Formula & Space group & Case & Functional & Volume [Å³/atom] \\
\hline
Al5As2N2P & No. 160 & at 4 GPa & PET-OMAD-S+D3(BJ) (machine-learned potential) & 16 \\
Al3GaN3Sb & No. 38 & - & r²SCAN & 14 \\